Computed values

At the PBEsol level, GeSiO2S2 (C2) (+1.5% shear, axes [010] and [100]) (remark: doubtful) shows a direction-averaged hole mass mh (harmonic mean) of 2.172 m0. At the LDA level, defect chalcopyrite ZnGa2Te4 (I-4) shows a direction-averaged hole mass mh (harmonic mean) of 0.185 m0. According to r2SCAN, montroydite (HgO) (Pnma) has a direction-averaged hole mass mh (harmonic mean) of 1.282 m0. According to r2SCAN, CsSnClIBr (P4/mmm) (under uniaxial strain of -2.4% in the [100] direction) (remark: doubtful: the gap is so narrow that the bands may be inverted) has a direction-averaged hole mass mh (harmonic mean) of 0.038 m0. According to PBEsol, MgZn5O6 (C222) (under uniaxial strain of -3% in the [001] direction) has a direction-averaged hole mass mh (harmonic mean) of 0.504 m0, a strain energy Es of 1.787 meV atom⁻¹ and a stress along the uniaxial loading direction (positive for tension) of -1.419 GPa. In the lab, CdS (wurtzite, P63mc) shows a hole mass of 0.8 m_e. According to LDA, CdS (P63mc) has a direction-averaged hole mass mh (harmonic mean) of 0.300 m0. At the PBEsol+D3(BJ) level, Sn3S5Se (P3m1) shows a direction-averaged hole mass mh (harmonic mean) of 0.545 m0. At the PBE+D3(BJ) level, W4SSe7 (P3m1) (uniaxial [11-20] strain of -3%, laterally clamped) shows a direction-averaged hole mass mh (harmonic mean) of 1.068 m0, a strain energy Es of 12.62 meV atom⁻¹ and a stress along the uniaxial loading direction (positive for tension) of -7.099 GPa. At the PBE level, SrPbHf2S6 (Amm2) shows a direction-averaged hole mass mh (harmonic mean) of 0.413 m0. According to rev-vdW-DF2, Ag2H6SeSO10 (P1) (fixed Na2H6SeSO10 cell) (remark: doubtful) has a direction-averaged hole mass mh (harmonic mean) of 3.749 m0. At the r²SCAN+rVV10 level, Pb2SnZr3O9 (P-3m1) (fixed Pb2SnTi3O9 cell) shows a direction-averaged hole mass mh (harmonic mean) of 0.394 m0. At the PBEsol level, MgCd2ZnO4 (Cm) shows a direction-averaged hole mass mh (harmonic mean) of 0.341 m0. According to PBE, SnGeSiN4 (Pm) (+4.5% biaxial strain in the (100) plane) has a direction-averaged hole mass mh (harmonic mean) of 1.341 m0, a strain energy Es of 43.32 meV atom⁻¹ and a half-trace of the in-plane stress tensor (compression negative) of 11.42 GPa. At the PBE level, SnSiO4 (Fmmm) (fixed GeSiO4 cell) (remark: doubtful) shows a direction-averaged hole mass mh (harmonic mean) of 1.644 m0. According to LDA, β-quartz SiO2 (remark: doubtful) has a direction-averaged hole mass mh (harmonic mean) of 2.698 m0. At the TASK level, Ge3SiO8 (Cmmm) (+1.5% biaxial (001) strain at constant perpendicular cell length) shows a direction-averaged hole mass mh (harmonic mean) of 1.396 m0.